First-principles data

When Ir(111) slab, initially bare, with H surface coverage of 11.8 atoms per square nanometre (A = 0.76 nm² per surface cell) is calculated with r2SCAN+rVV10 (remark: from a provisional projection), the mean ICOHP of the intact Ir–Ir back bonds before modification, for surface Ir bonded to 1 H of the added atoms is -1.53 eV and the mean ICOHP of the intact Ir–Ir back bonds after modification, for surface Ir bonded to 1 added H is -1.46 eV.